Relaxed structures from a DFT study of these cases:
- the Σ7 (21-30)[0001] symmetric tilt grain boundary in hcp Ru; pulled along its normal at 0 K with the lateral lattice held, 54-site bicrystal 4.3 Å across at its narrowest with boundaries 12 Å apart
- a perfect crystal of hcp Ru; pulled normal to (21-30) at 0 K with the lateral lattice held and no shear, in its smallest cell

They can include metastable forms, forms that only their symmetry keeps from distorting, and reference structures, such as a clean host or a free molecule. Many lattices were held, and may come from another functional. Learned potentials proposed many of the starting structures, and made any amorphous part.

A periodic cell (54 Ru atoms), relaxed in RPBE with the lattice held, which leaves a tensile stress of 24.9 GPa along z:
54
Lattice="4.3113 0 0 0 7.2367 0 0 0 26.9938" pbc="T T T"
Ru 1.077 2.812 0.628
Ru 3.233 4.529 0.617
Ru 1.077 0.257 1.528
Ru 3.233 1.85 1.961
Ru 1.077 4.896 2.431
Ru 3.233 6.441 2.826
Ru 1.077 2.313 3.452
Ru 3.233 3.863 3.768
Ru 1.077 6.965 4.367
Ru 3.233 1.276 4.719
Ru 1.077 4.39 5.309
Ru 3.233 5.954 5.63
Ru 1.078 1.786 6.294
Ru 3.233 3.354 6.562
Ru 1.078 6.438 7.231
Ru 3.233 0.775 7.598
Ru 1.077 3.841 8.182
Ru 3.233 5.406 8.467
Ru 1.078 1.287 9.167
Ru 3.233 2.836 9.54
Ru 1.077 5.902 9.998
Ru 3.233 0.222 10.345
Ru 1.077 3.348 11.067
Ru 3.233 4.891 11.296
Ru 1.077 0.637 12.029
Ru 3.233 2.298 12.303
Ru 1.078 5.571 12.857
Ru 1.078 2.701 14.116
Ru 3.233 4.418 14.125
Ru 3.233 6.974 15.023
Ru 1.077 5.381 15.458
Ru 3.233 2.334 15.929
Ru 1.077 0.789 16.322
Ru 3.233 4.917 16.948
Ru 1.077 3.367 17.265
Ru 3.233 0.266 17.864
Ru 1.077 5.954 18.215
Ru 3.233 2.84 18.806
Ru 1.077 1.276 19.126
Ru 3.233 5.444 19.79
Ru 1.077 3.877 20.059
Ru 3.233 0.792 20.728
Ru 1.077 6.455 21.094
Ru 3.233 3.389 21.679
Ru 1.077 1.825 21.964
Ru 3.233 5.943 22.663
Ru 1.077 4.394 23.037
Ru 3.233 1.328 23.495
Ru 1.077 7.009 23.841
Ru 3.233 3.882 24.564
Ru 1.077 2.34 24.794
Ru 3.233 6.593 25.526
Ru 1.077 4.933 25.8
Ru 3.233 1.66 26.354

A periodic cell (54 Ru atoms), relaxed in RPBE with the lattice held, which leaves a tensile stress of 27.0 GPa along z:
54
Lattice="4.3113 0 0 0 7.2367 0 0 0 27.7368" pbc="T T T"
Ru 3.23 4.349 0.314
Ru 1.074 2.799 0.602
Ru 1.074 0.348 1.804
Ru 3.23 1.997 2.051
Ru 1.073 4.931 2.531
Ru 3.23 6.5 3.039
Ru 1.074 2.392 3.644
Ru 3.229 3.942 4.001
Ru 1.074 7.023 4.557
Ru 3.229 1.33 4.845
Ru 1.074 4.458 5.57
Ru 3.229 6.026 5.857
Ru 1.074 1.837 6.445
Ru 3.229 3.409 6.753
Ru 1.074 6.507 7.486
Ru 3.229 0.854 7.843
Ru 1.074 3.891 8.371
Ru 3.229 5.455 8.69
Ru 1.074 1.346 9.442
Ru 3.229 2.904 9.802
Ru 1.074 5.941 10.24
Ru 3.229 0.275 10.581
Ru 1.073 3.407 11.362
Ru 3.229 4.945 11.592
Ru 1.073 0.647 12.244
Ru 3.229 2.343 12.522
Ru 1.074 5.595 13.226
Ru 1.074 2.851 14.241
Ru 3.229 4.429 14.489
Ru 3.23 6.898 15.629
Ru 1.074 5.26 15.914
Ru 3.229 2.308 16.373
Ru 1.074 0.744 16.871
Ru 3.229 4.851 17.482
Ru 1.074 3.302 17.836
Ru 3.229 0.217 18.395
Ru 1.073 5.91 18.691
Ru 3.229 2.781 19.399
Ru 1.073 1.214 19.692
Ru 3.229 5.4 20.291
Ru 1.074 3.828 20.592
Ru 3.23 0.73 21.319
Ru 1.074 6.384 21.677
Ru 3.229 3.341 22.207
Ru 1.074 1.779 22.526
Ru 3.23 5.885 23.271
Ru 1.074 4.327 23.633
Ru 3.23 1.289 24.077
Ru 1.074 6.954 24.417
Ru 3.23 3.821 25.191
Ru 1.074 2.285 25.431
Ru 3.229 6.586 26.076
Ru 1.074 4.886 26.35
Ru 3.229 1.632 27.073

A periodic cell (54 Ru atoms), relaxed in RPBE with the lattice held, which leaves a tensile stress of 27.0 GPa along z:
54
Lattice="4.3113 0 0 0 7.2367 0 0 0 27.9225" pbc="T T T"
Ru 3.229 4.31 0.262
Ru 1.073 2.79 0.592
Ru 1.074 0.371 1.865
Ru 3.229 2.03 2.073
Ru 1.074 4.951 2.582
Ru 3.23 6.526 3.097
Ru 1.074 2.417 3.692
Ru 3.23 3.969 4.051
Ru 1.074 7.049 4.606
Ru 3.23 1.356 4.886
Ru 1.074 4.483 5.624
Ru 3.23 6.053 5.91
Ru 1.074 1.863 6.487
Ru 3.23 3.434 6.801
Ru 1.075 6.533 7.541
Ru 3.23 0.882 7.895
Ru 1.075 3.916 8.416
Ru 3.23 5.48 8.741
Ru 1.074 1.374 9.497
Ru 3.23 2.933 9.855
Ru 1.075 5.966 10.294
Ru 3.23 0.302 10.632
Ru 1.075 3.437 11.416
Ru 3.23 4.972 11.657
Ru 1.074 0.662 12.288
Ru 3.23 2.366 12.566
Ru 1.075 5.614 13.312
Ru 1.074 2.899 14.261
Ru 3.231 4.429 14.57
Ru 3.229 6.861 15.796
Ru 1.075 5.21 16.032
Ru 3.231 2.279 16.517
Ru 1.075 0.707 17.033
Ru 3.23 4.813 17.632
Ru 1.074 3.262 17.989
Ru 3.23 0.182 18.547
Ru 1.075 5.874 18.829
Ru 3.23 2.746 19.561
Ru 1.074 1.176 19.849
Ru 3.23 5.366 20.431
Ru 1.074 3.795 20.741
Ru 3.23 0.694 21.48
Ru 1.075 6.346 21.835
Ru 3.23 3.309 22.355
Ru 1.075 1.747 22.678
Ru 3.23 5.851 23.433
Ru 1.074 4.291 23.792
Ru 3.23 1.259 24.234
Ru 1.074 6.921 24.572
Ru 3.23 3.787 25.353
Ru 1.074 2.253 25.6
Ru 3.23 6.562 26.227
Ru 1.074 4.859 26.5
Ru 3.229 1.606 27.253

A periodic cell (2 Ru atoms), relaxed in r2SCAN with the lattice held, which leaves a tensile stress of 0.2 GPa along z:
2
Lattice="0 2.0472 1.7729 0 -0.5118 2.6594 4.2687 0 0" pbc="T T T"
Ru 3.202 0.511 1.476
Ru 1.067 1.024 2.956

A periodic cell (2 Ru atoms), relaxed in r2SCAN with the lattice held, which leaves a tensile stress of 16.2 GPa along z:
2
Lattice="0 2.0472 1.8261 0 -0.5118 2.7391 4.2687 0 0" pbc="T T T"
Ru 3.202 0.515 1.523
Ru 1.067 1.02 3.042

A periodic cell (2 Ru atoms), relaxed in r2SCAN with the lattice held, which leaves a tensile stress of 27.9 GPa along z:
2
Lattice="0 2.0472 1.8793 0 -0.5118 2.8189 4.2687 0 0" pbc="T T T"
Ru 3.202 0.518 1.569
Ru 1.067 1.017 3.129

A periodic cell (2 Ru atoms), relaxed in r2SCAN with the lattice held, which leaves a tensile stress of 36.1 GPa along z:
2
Lattice="0 2.0472 1.9325 0 -0.5118 2.8987 4.2687 0 0" pbc="T T T"
Ru 3.202 0.521 1.614
Ru 1.067 1.014 3.217

A periodic cell (2 Ru atoms), relaxed in r2SCAN with the lattice held, which leaves a tensile stress of 41.6 GPa along z:
2
Lattice="0 2.0472 1.9857 0 -0.5118 2.9785 4.2687 0 0" pbc="T T T"
Ru 3.202 0.524 1.659
Ru 1.067 1.012 3.305

A periodic cell (2 Ru atoms), relaxed in r2SCAN with the lattice held, which leaves a tensile stress of 44.8 GPa along z:
2
Lattice="0 2.0472 2.0388 0 -0.5118 3.0583 4.2687 0 0" pbc="T T T"
Ru 3.202 0.526 1.702
Ru 1.067 1.01 3.395

A periodic cell (2 Ru atoms), relaxed in r2SCAN with the lattice held, which leaves a tensile stress of 46.2 GPa along z:
2
Lattice="0 2.0472 2.092 0 -0.5118 3.138 4.2687 0 0" pbc="T T T"
Ru 3.202 0.527 1.742
Ru 1.067 1.008 3.488

A periodic cell (2 Ru atoms), relaxed in r2SCAN with the lattice held, which leaves a tensile stress of 46.0 GPa along z:
2
Lattice="0 2.0472 2.1452 0 -0.5118 3.2178 4.2687 0 0" pbc="T T T"
Ru 3.202 0.529 1.78
Ru 1.067 1.006 3.583

A periodic cell (2 Ru atoms), relaxed in r2SCAN with the lattice held, which leaves a tensile stress of 44.7 GPa along z:
2
Lattice="0 2.0472 2.1984 0 -0.5118 3.2976 4.2687 0 0" pbc="T T T"
Ru 3.202 0.531 1.817
Ru 1.067 1.005 3.679

A periodic cell (2 Ru atoms), relaxed in r2SCAN with the lattice held, which leaves a tensile stress of 43.0 GPa along z:
2
Lattice="0 2.0472 2.2516 0 -0.5118 3.3774 4.2687 0 0" pbc="T T T"
Ru 3.202 0.532 1.853
Ru 1.067 1.003 3.776

A periodic cell (2 Ru atoms), relaxed in r2SCAN with the lattice held, which leaves a tensile stress of 46.3 GPa along z:
2
Lattice="0 2.0472 2.1186 0 -0.5118 3.1779 4.2687 0 0" pbc="T T T"
Ru 3.202 0.528 1.761
Ru 1.067 1.007 3.536

A periodic cell (2 Ru atoms), relaxed in r2SCAN with the lattice held, which leaves a tensile stress of 46.2 GPa along z:
2
Lattice="0 2.0472 2.1319 0 -0.5118 3.1979 4.2687 0 0" pbc="T T T"
Ru 3.202 0.528 1.771
Ru 1.067 1.007 3.559

A periodic cell (2 Ru atoms), relaxed in PBEsol with the lattice held, which leaves a tensile stress of 0.4 GPa along z:
2
Lattice="0 2.0353 1.7626 0 -0.5088 2.644 4.244 0 0" pbc="T T T"
Ru 3.183 0.508 1.468
Ru 1.061 1.018 2.939

A periodic cell (2 Ru atoms), relaxed in PBEsol with the lattice held, which leaves a tensile stress of 16.9 GPa along z:
2
Lattice="0 2.0353 1.8155 0 -0.5088 2.7233 4.244 0 0" pbc="T T T"
Ru 3.183 0.513 1.514
Ru 1.061 1.014 3.024

A periodic cell (2 Ru atoms), relaxed in PBEsol with the lattice held, which leaves a tensile stress of 29.0 GPa along z:
2
Lattice="0 2.0353 1.8684 0 -0.5088 2.8026 4.244 0 0" pbc="T T T"
Ru 3.183 0.516 1.56
Ru 1.061 1.011 3.111

A periodic cell (2 Ru atoms), relaxed in PBEsol with the lattice held, which leaves a tensile stress of 37.5 GPa along z:
2
Lattice="0 2.0353 1.9213 0 -0.5088 2.8819 4.244 0 0" pbc="T T T"
Ru 3.183 0.519 1.606
Ru 1.061 1.007 3.198

A periodic cell (2 Ru atoms), relaxed in PBEsol with the lattice held, which leaves a tensile stress of 43.2 GPa along z:
2
Lattice="0 2.0353 1.9742 0 -0.5088 2.9612 4.244 0 0" pbc="T T T"
Ru 3.183 0.522 1.65
Ru 1.061 1.004 3.285

A periodic cell (2 Ru atoms), relaxed in PBEsol with the lattice held, which leaves a tensile stress of 46.6 GPa along z:
2
Lattice="0 2.0353 2.027 0 -0.5088 3.0406 4.244 0 0" pbc="T T T"
Ru 3.183 0.524 1.694
Ru 1.061 1.002 3.374

A periodic cell (2 Ru atoms), relaxed in PBEsol with the lattice held, which leaves a tensile stress of 48.1 GPa along z:
2
Lattice="0 2.0353 2.0799 0 -0.5088 3.1199 4.244 0 0" pbc="T T T"
Ru 3.183 0.527 1.734
Ru 1.061 1 3.465

A periodic cell (2 Ru atoms), relaxed in PBEsol with the lattice held, which leaves a tensile stress of 48.0 GPa along z:
2
Lattice="0 2.0353 2.1328 0 -0.5088 3.1992 4.244 0 0" pbc="T T T"
Ru 3.183 0.53 1.773
Ru 1.061 0.997 3.559

A periodic cell (2 Ru atoms), relaxed in PBEsol with the lattice held, which leaves a tensile stress of 46.8 GPa along z:
2
Lattice="0 2.0353 2.1857 0 -0.5088 3.2785 4.244 0 0" pbc="T T T"
Ru 3.183 0.533 1.811
Ru 1.061 0.993 3.653

A periodic cell (2 Ru atoms), relaxed in PBEsol with the lattice held, which leaves a tensile stress of 45.2 GPa along z:
2
Lattice="0 2.0353 2.2386 0 -0.5088 3.3578 4.244 0 0" pbc="T T T"
Ru 3.183 0.537 1.849
Ru 1.061 0.989 3.747

A periodic cell (2 Ru atoms), relaxed in PBEsol with the lattice held, which leaves a tensile stress of 48.3 GPa along z:
2
Lattice="0 2.0353 2.1064 0 -0.5088 3.1595 4.244 0 0" pbc="T T T"
Ru 3.183 0.528 1.755
Ru 1.061 0.999 3.511

A periodic cell (2 Ru atoms), relaxed in PBEsol with the lattice held, which leaves a tensile stress of 48.2 GPa along z:
2
Lattice="0 2.0353 2.1196 0 -0.5088 3.1794 4.244 0 0" pbc="T T T"
Ru 3.183 0.529 1.764
Ru 1.061 0.998 3.535

A periodic cell (2 Ru atoms), relaxed in RPBE with the lattice held, which leaves a tensile stress of 0.2 GPa along z:
2
Lattice="0 2.0676 1.7906 0 -0.5169 2.6859 4.3113 0 0" pbc="T T T"
Ru 3.234 0.516 1.491
Ru 1.078 1.034 2.986

A periodic cell (2 Ru atoms), relaxed in RPBE with the lattice held, which leaves a tensile stress of 14.3 GPa along z:
2
Lattice="0 2.0676 1.8443 0 -0.5169 2.7665 4.3113 0 0" pbc="T T T"
Ru 3.234 0.52 1.538
Ru 1.078 1.031 3.073

A periodic cell (2 Ru atoms), relaxed in RPBE with the lattice held, which leaves a tensile stress of 24.6 GPa along z:
2
Lattice="0 2.0676 1.898 0 -0.5169 2.8471 4.3113 0 0" pbc="T T T"
Ru 3.234 0.523 1.584
Ru 1.078 1.027 3.161

A periodic cell (2 Ru atoms), relaxed in RPBE with the lattice held, which leaves a tensile stress of 31.8 GPa along z:
2
Lattice="0 2.0676 1.9518 0 -0.5169 2.9276 4.3113 0 0" pbc="T T T"
Ru 3.234 0.526 1.63
Ru 1.078 1.025 3.249

A periodic cell (2 Ru atoms), relaxed in RPBE with the lattice held, which leaves a tensile stress of 36.5 GPa along z:
2
Lattice="0 2.0676 2.0055 0 -0.5169 3.0082 4.3113 0 0" pbc="T T T"
Ru 3.234 0.529 1.675
Ru 1.078 1.022 3.339

A periodic cell (2 Ru atoms), relaxed in RPBE with the lattice held, which leaves a tensile stress of 39.3 GPa along z:
2
Lattice="0 2.0676 2.0592 0 -0.5169 3.0888 4.3113 0 0" pbc="T T T"
Ru 3.234 0.531 1.719
Ru 1.078 1.02 3.429

A periodic cell (2 Ru atoms), relaxed in RPBE with the lattice held, which leaves a tensile stress of 40.3 GPa along z:
2
Lattice="0 2.0676 2.1129 0 -0.5169 3.1694 4.3113 0 0" pbc="T T T"
Ru 3.234 0.533 1.759
Ru 1.078 1.018 3.523

A periodic cell (2 Ru atoms), relaxed in RPBE with the lattice held, which leaves a tensile stress of 40.1 GPa along z:
2
Lattice="0 2.0676 2.1666 0 -0.5169 3.25 4.3113 0 0" pbc="T T T"
Ru 3.234 0.535 1.798
Ru 1.078 1.016 3.619

A periodic cell (2 Ru atoms), relaxed in RPBE with the lattice held, which leaves a tensile stress of 38.9 GPa along z:
2
Lattice="0 2.0676 2.2204 0 -0.5169 3.3305 4.3113 0 0" pbc="T T T"
Ru 3.234 0.538 1.836
Ru 1.078 1.013 3.715

A periodic cell (2 Ru atoms), relaxed in RPBE with the lattice held, which leaves a tensile stress of 37.5 GPa along z:
2
Lattice="0 2.0676 2.2741 0 -0.5169 3.4111 4.3113 0 0" pbc="T T T"
Ru 3.234 0.541 1.873
Ru 1.078 1.01 3.812

A periodic cell (2 Ru atoms), relaxed in RPBE with the lattice held, which leaves a tensile stress of 40.4 GPa along z:
2
Lattice="0 2.0676 2.1398 0 -0.5169 3.2097 4.3113 0 0" pbc="T T T"
Ru 3.234 0.533 1.78
Ru 1.078 1.017 3.57

A periodic cell (2 Ru atoms), relaxed in RPBE with the lattice held, which leaves a tensile stress of 40.3 GPa along z:
2
Lattice="0 2.0676 2.1532 0 -0.5169 3.2298 4.3113 0 0" pbc="T T T"
Ru 3.234 0.534 1.789
Ru 1.078 1.017 3.594
